DFT results

Compound; Symmetry; Functional; Result
BiSc6Se4; Cmcm; DFT (r2SCAN); enthalpy of formation -1.47 eV/atom
YMgPd4In2; R-3m; DFT (r2SCAN); "L* 79; a* value 0.00; b* 17; chroma C* 17"
Eu3Ga2; C2/c; DFT (r2SCAN); "number of 5d electrons per europium atom in filled states 1.5; occupied Eu 5d band centre relative to E_F -1.70 eV; number of 4f electrons per europium atom in filled states 6.8; occupied Eu 4f band centre relative to E_F -0.46 eV; number of 4s electrons per gallium atom in filled states 1.1; occupied Ga 4s band centre relative to E_F -5.91 eV"
In6PoO12; R-3; r2SCAN shifted to the HSE06 gap; "computed excess of the optical onset over the energy gap 0.49 eV; direct optical absorption onset E_onset at 10 μm⁻¹ 3.13 eV; direct contribution to the absorption coefficient at 589 nm 0.27 per μm; ideal solar conversion efficiency of a 0.5 micron thick PV cell without phonon-assisted absorption 13.6 %"
Sr2Pd2Si; Fdd2; DFT (r2SCAN); g(E_F) 0.12 per eV per atom
PbCo3(P2O7)2; P21/c; r2SCAN+U; energy separation to the next valence band of the same spin 0.03 eV
CoPt12Zn3; P4/mmm; DFT (r2SCAN); magnetic moment 0.00 μB/atom
Rb6ZnCoO5; Cm; r2SCAN+U; "minimum cobalt–oxygen bond distance d_min 1.82 Å; minimum zinc–oxygen bond distance d_min 1.88 Å; minimum rubidium–oxygen bond distance d_min 2.69 Å"
LiBa2ReN4; P21/m; GW (G0W0@r2SCAN); "computed minimum direct energy gap 3.20 eV; renormalisation factor Z at the valence-band maximum 0.75; QP renormalization factor Z_CBM 0.81; computed SOC-corrected band gap 3.19 eV; computed lowest direct bandgap including spin-orbit interaction 3.20 eV"
KEr(SO4)2; P21/c; DFT (r2SCAN); "number of 3p electrons per potassium atom in filled states 6.0; barycentre of the filled part of the K 3p band referenced to the valence band edge E_v -10.83 eV; number of 5d electrons per erbium atom in filled states 1.2; barycentre of the filled part of the Er 5d band referenced to the valence band edge E_v -4.26 eV; number of 3p electrons per sulfur atom in filled states 1.2; barycentre of the filled part of the S 3p band referenced to the valence band edge E_v -6.12 eV"
InHf5S8; C2/m; DFT (r2SCAN); resistivity × MFP, worst axis 76.7 ×10⁻¹⁶ Ω m²
RbKB2Br8; R-3; r2SCAN+rVV10 shifted to the HSE06 gap; "ordinary-ray index of refraction at a wavelength of 589 nm 1.79; refractive index for 589 nm light polarised parallel to the c-axis 1.78"